gas-phase dissociation ZrCl(NMe2)2 → Zr(NMe2)2 + Cl by PBE0-D3(BJ)//ωB97X-D3(BJ) (remark: not checked against measurements; a ground state's spin is unsure) → BDE at 0 K 5.45 eV
amorphous oxide with a metal composition of In:Ga:Zn = 2:1:1, Ga atom (bonded to 4 O; 3.75 Å from the defect) at an O vacancy holding two H (charge 0; as two H on metals; the missing O was bonded to 2 In and 2 Zn; nearest metals Zn at 2.0 Å, In at 2.1 Å, In at 2.2 Å, Zn at 2.5 Å and Zn at 3.4 Å) by r2SCAN meta-GGA (remark: not checked against measurements; a learned potential made the glass; with the core hole its sign may differ) → initial-state gallium 1s core-electron binding energy minus its mean value in the film without defects 0.09 eV, defect-induced initial-state shift in the Ga 1s binding energy of the same atom 0.15 eV
InGaZnO4 (amorphous, low density, 5.53 g/cm³), Zn atom (bonded to 4 O; 3.77 Å from the defect) at an O vacancy (charge +2; the missing O was bonded to 1 Ga and 3 Zn; nearest metals Ga at 2.3 Å, Zn at 2.6 Å, Zn at 3.1 Å, Zn at 3.5 Å and Ga at 3.6 Å) by LAK on r²SCAN geometries (remark: such values missed their lab check; a learned potential made the glass; the sign means little, as η is near 1) → ⁶⁷Zn quadrupole coupling C_Q (eQV_zz/h) 23.8 MHz
*CCO → *C2 + *O over Ni(111) by optB88-vdW//rev-vdW-DF2 (remark: not checked against measurements) → reaction energy for separately adsorbed reactants and products 0.60 eV